How well do first-principles methods describe YbSBr (Pmmn)?

### Density
| source | value | notes |
|---|---|---|
| r²SCAN+rVV10 | 5.65 g/cm³ | calculated |
| measured | 5.6 g/cm³ | FeOCl type, X-ray density |